| compound | space group | system | lab value | functional | remark | result |
|---|---|---|---|---|---|---|
| Al$_4$GeHfO$_{10}$ | Amm2, #38 | at p = 5 GPa | - | PBEsol0+SOC | - | calculated smallest direct gap 6.918 eV |
| NaLiMgTe$_2$ | P3m1, #156 | - | - | PBEsol | - | formation energy -0.94 eV/atom |
| Mo2Ru | P-3m1 | - | - | HSE06 | without LO-TO splitting | highest zone-center phonon frequency 235 cm-1 |
| Cs$_2$Cd$_2$F$_4$BrCl | I4mm, #107 | - | - | PBEsol | doubtful | hole mass (harmonic mean over directions) 3.116 m_e |
| PbHg$_2$ZnTe$_4$ | P$\bar{4}$m2, #115 | - | - | HISS+SOC | - | mean electron effective mass 0.18 m_e |
| CsK$_2$ScP$_2$O$_8$ | P$\bar{3}$m1, #164 | - | - | HSE12 | - | lowest optical phonon at the zone centre (negative if imaginary) 51.16 cm⁻¹ |
| GaAl2BN4 | I-4 | -1% biaxial strain in the (001) plane | - | PET-MAD-S 1.6 (machine-learned potential) | - | volume 9.2 Å³/atom |
| PtAlSn | F$\bar{4}$3m, #216 | - | - | LDA | - | elastic constant C44 40.31 GPa; Drude plasma energy (mean over directions) 7.090 eV; resistivity times mean free path, ρλ (mean over directions) 10.53 10⁻¹⁶ Ω m²; Poisson's ratio (Hill average) 0.371; longitudinal speed of sound in a polycrystal 4.324 km/s; transverse speed of sound in a polycrystal 1.955 km/s |
| P | R$\bar{3}$m, #166 | at p = 6 GPa | P (black phosphorus) at ambient pressure: band gap = 0.3 eV (layered) | DD-r²SCANH | - | calculated band gap 0.84 eV |
| NiZnSi | Imma, #74 | in the unit cell of NiZnGa | - | r2SCAN | - | density of states within about 0.2 eV of the Fermi level 0.520 states/eV per atom; largest spin moment on one atom 0.000 μB |
| CaLu$_2$Ru | P4/mmm, #123 | in the unit cell of CaY$_2$Ru | - | HSE06 | - | calculated band gap 0.00 eV |
| MgSc2O4 | Cmce | - | - | optB88-vdW | - | calculated band gap 3.52 eV |